Simulation summary

Formula; Case; Theory; Remark; Hole Schottky barrier height with polarization pointing toward the interface [eV]
ferroelectric Pca2_1 ZrO₂(001) film sandwiched between Rh(111) electrodes under short-circuit conditions; 8 cation planes thick, fcc Rh strained to fit the film, abrupt single-domain model, polarization counted from cubic fluorite; PBEsol on r2SCAN+rVV10 geometries; the same calculation in HSE06 missed its lab check; 1.55
a shorted capacitor of polar (Pca21) HfO2 (001) between Co-ended CoSi2(001) electrodes; 8 cation planes thick, fluorite-type CoSi2 strained to fit the film, abrupt single-domain model, polarization counted from cubic fluorite; HSE06 band edges on the r2SCAN+rVV10 line-up; "this method missed its lab check; the electrode is strained by up to 5.6%"; 2.36